Calculated properties

crystal  symmetry  system  functional  remark  formation energy [eV]
HfNbTi₂O₈  #71  neutral V_O (next to 1 Nb and 2 Ti), 36 atoms per supercell, pure elements as reference  PBEsol  doubtful  5.84